Calculated properties

crystal  symmetry  functional  DOS(EF) [per eV per atom]
orthorhombic Sc2Ru5B4  No. 55  r2SCAN meta-GGA  0.25